How well do first-principles methods describe NaScS2 (R-3m)?

Lattice constant c. Calculations give 19.77 Å with HSE06, 19.65 Å with r2SCAN and 19.65 Å with PBEsol. Experiment gives 19.744 Å (α-NaFeO2 type).

Lattice constant a. Calculations give 3.76 Å with r2SCAN, 3.723 Å with PBEsol and 3.755 Å with HSE06. Experiment gives 3.751 Å (α-NaFeO2 type).